Simulation summary

With rev-vdW-DF2, we obtain for boron diffusion in the Rh lattice (remark: the same calculation in r2SCAN missed its lab check) an excess energy of B on a substitutional site over the most favorable B configuration there of 1.29 eV and a ΔE(B_i) relative to the most stable B state there of 0.00 eV.
With LDA on r2SCAN+rVV10 geometries, we obtain for an unsupported (011) nanosheet comprising 12 cationic layers of orthorhombic Pca21-Hf0.5Zr0.5O2 (polar axis c, Hf and Zr in alternate planes, with 1 × (OH⁻ added on the positive face and H⁺ added on the negative face) per 37 Å² cell) (remark: not checked against measurements; the bare film is only metastable) a reaction energy relative to the bare film per pair of charges added to the surfaces, with uptake of H2O (negative if favorable) of -4.174 eV.
With PBEsol on rescaled r2SCAN geometries, we obtain for the Ir-N pair (Ir on Cu's site and interstitial N) in Cu (Fm-3m) (108-site supercell, 1.95 Å apart, sharing 4 host neighbours, N beside 5 Cu) (remark: not checked against measurements; may not be converged with the k-mesh) a binding energy Eb (positive values indicate an attractive interaction) of 0.023 eV.
Calculations on the La–Ti complex (La_Zr–Ti_Zr) in monoclinic zirconia (P2_1/c, No. 14) (charge 0, spin 1/2, about C1 symmetry, nucleus: Ti with 6 O at 1.85 to 2.14 Å, part of the defect, 2.89 Å from the atom with the most spin) with HSE (remark: transition-metal guests' couplings missed their lab check; a lower, rearranged state exists) yield a smallest-magnitude principal value of the ⁴⁷Ti hyperfine tensor of 1.42 MHz, a ⁴⁷Ti hyperfine matrix eigenvalue with the second-largest absolute value of 1.75 MHz, a principal value of A(⁴⁷Ti) with the largest magnitude of 1.90 MHz and a core contribution to A_iso(⁴⁷Ti) of -0.80 MHz.
With LAK on r2SCAN geometries, we obtain for an In atom (bonded to 5 O; 3.66 Å from the defect) at an O vacancy with one H 3.7 Å away (charge -1; as H on metal; the missing O was bonded to 3 In; the metals nearest to the vacant site are In at 1.9 Å, In at 2.0 Å, In at 2.4 Å, In at 2.7 Å and Zn at 4.0 Å) in amorphous In-Zn oxide (In:Zn = 5:1) (remark: such values missed their lab check, which had only other elements; a learned potential made the glass; the structure isn't a minimum in HSE06; it may ionize in a larger cell; metals trap two of the electrons, and in HSE06 such forms are almost never as stable as charge +1) a C_Q(¹¹⁵In) of -217 MHz.
Calculations on the breakup of surface-bound CH3OH into adsorbed CH3 and OH fragments on the (111) face of iridium already carrying 2.9 CH2CHCH2 per square nanometer (1.03 nm² cell) with harmonic transition-state theory on rev-vdW-DF2 (remark: this method missed its lab check on clean surfaces' barriers; the program warned about an electronic state; a lower path, on which other bonds change too, may exist) yield a log10 of the forward rate coefficient in s⁻¹ at 200 °C of -7.7, a log10 of the forward rate coefficient in s⁻¹ at 300 °C of -4.2, a log10 of the forward rate coefficient in s⁻¹ at 400 °C of -1.7, a log10(k_rev/s⁻¹) at 300 °C, per site at unit coverages of -4.6 and a decadic logarithm of the reactive sticking coefficient at 300 °C in the absence of blocking by the layer of -15.6.
With rev-vdW-DF2, we obtain for the surface dissociation step CH3C(O)CHCCH2* + * → CH2CCHC(CH2)O* + H* on Al/Ru-terminated RuAl(110) (remark: this method missed its lab check) a forward activation barrier from the adsorbed reactant of 0.52 eV and an apparent activation barrier, referenced to the gas-phase reactant of -2.78 eV.
With r²SCAN, we obtain for the F-43m phase of BP with Ge-for-P substitution at 6.25% of the P positions (doping level 2.7×10²¹ cm⁻³) (periodic array of neutral dopants, at the undoped r2SCAN lattice, no spin-orbit coupling) (remark: not checked against measurements) a depth of EF below the valence-band edge for rigid undoped-host bands with the same hole count of 0.552 eV and a rigid-band DOS at EF of the host at the same p-type carrier concentration of 7.8e+21 per eV per cm³.
Calculations on the reaction Si3H8* → SiH3SiHSiH3* + H* on Ni/Si-terminated NiSi(111) precovered with 1.3 iPr-amd per nm² (1.54 nm² cell, iPr-amd: N,N'-diisopropylacetamidinate) with RPBE//rev-vdW-DF2 (remark: not checked against measurements; an adsorbed state may be short-lived; only a state on top of the layer, and a chemisorbed one may have been missed; it may split as it lands) yield a reaction energy at infinite separation of the adsorbed species of -0.13 eV.
With r²SCAN, we obtain for an O atom (bonded to 4 Zn; 3.43 Å from the defect) at an O vacancy (charge +2; the missing O was bonded to 4 Zn; nearest metals Zn at 1.9 Å, Zn at 2.0 Å, Zn at 2.2 Å, Zn at 2.5 Å and Zn at 3.4 Å) in amorphous phase of In-Ga-Zn-O with 1:1:4 cation stoichiometry (remark: not checked against measurements; a learned potential made the glass; includes a lasting rearrangement of the glass; without the cell's charged background, about 0.2 eV higher per unit of positive charge; with the core hole its sign may differ) an O 1s BE shift (initial state only) vs. mean O BE of the defect-free film of 0.43 eV and an initial-state O 1s core-level binding energy shift relative to the same atom in the defect-free structure of 0.37 eV.
Calculations on an added F atom (bonded to 1 Ga at 1.77 Å; 1.0 Å into the amorphous SiO2 from the interface at the Ga face (0001) of GaN) at an O vacancy with added 2 F (charge 0; 0.9 Å into the amorphous SiO2 from the interface at the Ga face (0001) of GaN) in a stack of SiO2 on the polar faces of GaN with HSE (remark: one small model of the interface) yield a ground-state IAO charge of F of -0.55 e.
With r²SCAN, we obtain for the Mg–Si complex (Mg_Si–Si_N) in β-silicon nitride (on the N site with 3 Si neighbours at a mean 1.73 Å, net spin 1 μB at charge +2 and 0 μB at charge +1, in a metastable form at charge +2) (remark: such barriers missed their lab check, and real ones can be far lower) a nonradiative electron capture barrier in the Marcus approximation, charge state +2 before capture of 1.92 eV, a ΔEb for hole capture, q = +1 (classical, from potential energy curves along the configuration coordinate) of 0.00 eV and a non-radiative hole-capture barrier by Marcus theory, starting from charge state +1 of 0.01 eV.
With r2SCAN ΔSCF, we obtain for interstitial H next to interstitial H in rhombohedral LaAlO3 (R-3c) (charge 0, atom: Al with 6 O at 1.90 to 1.93 Å, 2.4 Å from the defect) (remark: such values missed their lab check, which had only other elements) an Al 2p core-level binding energy shift from the defect-free crystal of 0.09 eV, an initial-state contribution to the Al 2p core-level shift relative to the perfect crystal of 0.10 eV and a final-state term of the Al 2p CLS (referenced to the defect-free bulk) of -0.01 eV.
Calculations on the N–vacancy complex (N_P–V_P) in gallium phosphide (charge 0, spin 1/2, about C1 symmetry, nucleus: N with 4 Ga at 2.03 to 2.06 Å, part of the defect, 2.06 Å from the atom with the most spin) with HSE (remark: this charge is never the stable one) yield an isotropic part of the nitrogen-14 hyperfine tensor of 37.4 MHz, a ¹⁴N anisotropic hyperfine constant b (A∥ = a + 2b) of 3.13 MHz, a ¹⁴N NQCC of -0.42 MHz, a ηQ of 0.31, a net unpaired spin inside the atomic Voronoi polyhedron of 0.077 electrons and an integrated s spin density inside the atomic PAW sphere of 0.012 electrons.
Calculations on a perovskite cell of 8 BaTiO3 units with co-substitution of 4 Ba by La and 4 Ti by Ga (one quasi-random cell, stress-free, space group Cc) with r2SCAN+rVV10 (remark: not checked against measurements) yield an O weight at the valence band maximum (VBM) of 0.97, a Ti character of the CBM of 0.87 and an O character of the CBM of 0.09.
Calculations on the band of the Hf-Cl stretch of Cl bonded to Hf (mixed with the motion of the slab's own bonds; the lower in wavenumber of 2 such; 2 modes per cell) at the reacting site before the step HfCl3* → HfCl2* + Cl* (earlier: HfCl4 dissociates at its bond to Cl) on clean (100) face of silicon with p(2×2)-ordered buckled dimers (1.2 nm² cell) with GGA-PBEsol (remark: not checked against measurements; less sure, as it couples to atoms that were held) yield a per-cell infrared absorption intensity for light polarized normal to the surface of 1.3 km/mol.
Calculations on the reaction Si2H6(g) → SiH3* + SiH3* (dissociative adsorption; SiH3 goes to the In adatom and SiH3 to the In rest atom) at an adatom and the nearest rest atom (bare In and bare In) on clean In-adatom InN(0001)-(2×2) surface (1.30 nm² cell) with rev-vdW-DF2//r2SCAN+rVV10 (remark: r2SCAN+rVV10 missed its lab check on barriers; a lower path may exist; its electronic state is in doubt; the surface has already gained unpaired spins) yield an activation barrier relative to the adsorbed state of 0.99 eV and an overall kinetic barrier (largest cumulative energy climb between any state and a later one) of 0.99 eV.
Calculations on the Y–vacancy complex (Y_Al–V_O) in corundum (alumina) (net spin 1 μB at charge +3 and 0 μB at charge +2) with HSE (remark: such values missed their lab check) yield an effective vibrational energy ħΩ of the charge +3 state along the +3/+2 configuration coordinate of 55 meV, a reorganisation energy λ for q = +2, starting at the q = +3 equilibrium geometry of 1.56 eV, a Huang–Rhys factor on the q = +2 potential energy surface, starting from the q = +3 structure of 22, an effective vibrational energy ħΩ of the charge +2 state along the +3/+2 configuration coordinate of 63 meV and an emission bandwidth at 0 K for electron capture by a center of charge +3 of 0.80 eV.
With r²SCAN, we obtain for an In atom (neighbours O at 2.12, 2.17, 2.17, 2.21 and 2.36 Å; H at 1.92 Å; nearest metal In at 3.14 Å; 1.92 Å from the defect) at an O vacancy holding one H (charge +1; as H on metal; the missing O was bonded to 3 In and 1 Zn; nearest metals In at 2.1 Å, In at 2.2 Å, Zn at 2.6 Å, In at 2.7 Å and Zn at 2.9 Å) in amorphous phase of In-Ga-Zn-O with 3:1:1 cation stoichiometry (remark: such values missed their lab check, which had only other elements; a learned potential made the glass) a C_Q(¹¹⁵In) of -75 MHz and an asymmetry parameter η of the electric field gradient tensor of 0.54.
Calculations on a Si atom (in Cl3Si; bonded to 3 Cl, and to O of the surface) of reacted SiCl4 (split into Cl3Si (on Hf and O) and Cl (on Hf)) on fluorinated monoclinic HfO2(001), with 7.6 bridging F per nm² (coverage 0.95 per nm²) with r2SCAN ΔSCF on r2SCAN+rVV10 geometries (remark: its lab check passed, but had no case like this; one of several forms of this termination; the surface is metastable, as it has a lower form; other products may be lower) yield a Si 2p3/2 BE (vs. E_vac of the adsorbate-free surface, one-point calibration to experiment) of 109.16 eV.
Calculations on an I atom (bonded to Hf, and to 2 Co of the surface; one of 3 alike) of intact adsorbed HfI4 on clean (0001) surface of cobalt (coverage 1.19 per nm²) with PBEsol ΔSCF on r2SCAN+rVV10 geometries (remark: not checked against measurements) yield a ΔBE(I 3d5/2) vs. I bonded to Hf in HfI4(g) (adsorbate-free surface work function Φ added) of -1.25 eV.
With rev-vdW-DF2//r2SCAN+rVV10, we obtain for initially bare Cu2O(111), after adsorbing 7.3 HBr per nm² (1.24 nm² cell) (remark: a rebuilt layer, which a real surface needn't reach) a vacuum level shift relative to the unmodified surface, referenced to the electrostatic potential deep in the slab of 0.09 eV.
Calculations on a perovskite cell of 8 BaTiO3 units with co-substitution of 1 Ba by Na and 1 O by F (lowest arrangement found, stress-free, space group Cm, pseudocubic axes a ≤ b ≤ c) with LDA (remark: the same calculation in PBEsol on the r2SCAN+rVV10 structure missed its lab check; functionals give different space groups) yield a high-frequency dielectric constant along a of 6.25, a clamped-ion permittivity along the b axis of 6.25 and an ε^∞_cc of 5.66.
Calculations on the aqueous cleavage of the Si-O bond of Si(OH)F2-OSiH3 (a cluster model of SiO2) by HF (6 further explicit waters, etchant at 1 mol/L, associative path) with PBE0-D3(BJ)/SMD//B3LYP-D4 (remark: this method missed its lab check) yield a Δ‡G at 25 °C (greatest increase from the reactants or any preceding local minimum) of 42.7 kJ mol⁻¹ and a log10 of the pseudo-first-order Eyring rate constant per bond in s⁻¹ at 25 °C and 1 mol/L etchant of 5.3.
Calculations on a Bi substitutional on C in boron carbide (Cm, No. 8) (on the 2a site with 6 B neighbours at a mean 1.74 Å, in the growth that favours it most, with chemical potentials relative to the elements of 0 eV for Bi and -0.55 eV for C) with r2SCAN with HSE06 band edges (remark: not converged with the cell's size; an unsure finite-size correction; not checked against measurements) yield a formation energy in the +3 charge state with the Fermi level at the valence band maximum of 6.94 eV.
With HSE, we obtain for Ga_Si near the Si3N4/GaN polar-face interfaces (4.0 Å into the amorphous Si3N4 from interface 1, the Ga face, (0001), of GaN against Si3N4, at a site bonded to 4 N, Fermi level at the VBM of GaN, against α-Ga and Si) (remark: one site in one model; its rebonding leaves an atom further out short of a bond; a hybrid's energy for a metal is a doubtful reference; not checked against measurements) a formation energy (q = +1) of 2.89 eV.
Calculations on the S–vacancy complex (S_Ge–V_Ge) in germanium (at the measured lattice, charge +1, spin 1/2, about Cs symmetry, nucleus: Ge with 4 Ge at 2.44 to 2.48 Å, 2.48 Å from the atom with the most spin, mean of 2 alike) with DD-PBE0 on HSE06 geometries (remark: probably depends on the cell's size; sensitive to the k-mesh) yield a net unpaired spin inside the atomic Voronoi polyhedron of 0.042 electrons.
With r2SCAN on HSE06 geometries, we obtain for Li on Al's site next to Si on Al's site in wurtzite AlN (P63mc) (charge 0, spin 1/2, about C1 symmetry, nucleus: Al with 4 N at 1.87 to 1.91 Å, 1.89 Å from the atom with the most spin, the higher in isotropic coupling's size of 2 such) (remark: the isotropic part lacks core polarization) an isotropic hyperfine parameter a for ²⁷Al of -25.3 MHz and a ²⁷Al dipolar hyperfine coupling b (A∥ = a_iso + 2b) of 0.72 MHz.
Calculations on the N–N complex (N_O–N_O) in rutile germanium dioxide (P4_2/mnm, No. 136) (charge -1, C1 symmetry, local vibrational mode: the highest of 2) with r²SCAN yield an E_kin(atom)/E_kin(mode) for the defect N closer to its nearest Ge of 0.78, a fractional contribution to the mode kinetic energy from an O atom in the neighbourhood of the defect of 0.10, a fraction of the mode's kinetic energy on the defect N atom that is farther from its nearest Ge of 0.03 and a polar angle θ of the displacement relative to c (defect N with the smaller minimum N–Ge distance) of 86 degrees.
Calculations on a P substitutional on Ga in ordered Ga0.125Al0.875N (Cm, No. 8) (an ordered alloy) with r2SCAN with HSE06 band edges (remark: a further charge may be stable) yield a lowest stable charge state of -2 e.
Calculations on the metathesis reaction RhCl3 + SiH(CH3)3 → RhHCl2 + SiCl(CH3)3 in the gas phase with ωB97X-D3(BJ) (remark: a ground state's spin is unsure) yield an entropy of activation at 298 K with respect to the free reactants (singlet channel, 1 bar standard state) of -186.7 J/(mol K) and a ZPE contribution to ΔH‡ relative to the separated reactants on the singlet surface of 4.1 kJ mol⁻¹.
Calculations on O in an interstitial position in GeAsSe (Pnna, No. 52) with DD-RSH-CAM (remark: a lower state may be missing; the guest may have taken a host atom's site; this method missed its lab check) yield a (+2/0) charge transition level above the VBM of 0.44 eV and a (+2/0) charge transition level below the CBM of 2.03 eV.